Simulation summary

## gas-phase dissociative ionization e⁻ + Rh(MeCp)(C4H6) → Rh(MeCp) + 1,3-C4H6⁺ + 2 e⁻, ligand: butadiene
PBE0-D3(BJ)//ωB97X-D3(BJ) results
remark: not checked against measurements
thermochemical reaction threshold ΔE(0 K): 12.03 eV